Calculated properties

Compound & System & Theory & Remark & Result \\
\hline
clean Cu(111) & surface Cu atom (bonded to 9 Cu, and to As of the adsorbate; 0.1 Å above the adsorbate-free surface's top heavy atom) beside intact adsorbed AsMe3, surface coverage 1.14 nm⁻² & PBEsol ΔSCF on r2SCAN+rVV10 geometries & its lab check passed, but had no case like this & BE(Cu 2p3/2) relative to the Fermi edge with single-line experimental calibration 933.00 eV; Cu 2p3/2 binding energy shift relative to the substrate peak 0.19 eV \\
Cu$_{2}$O(111) (clean surface) & surface Cu atom (bonded to 2 O, and to C and Mo of the adsorbate; 0.8 Å below the adsorbate-free surface's top heavy atom) beside intact adsorbed Mo(CO)6, surface coverage 0.81 nm⁻² & PBEsol ΔSCF on r2SCAN+rVV10 geometries & its lab check passed, but had no case like this; another termination may be more stable; the surface is metastable, as it has a lower form; partly dissociated, with a bond stretched by over 18%; includes a rearrangement of the slab; its calibration, in a metal, may not carry over; a bond of the surface opens; less sure for a transition metal in a compound & Cu 2p3/2 binding energy (referenced to the vacuum level of the adsorbate-free surface, calibrated to one measured line) 937.53 eV \\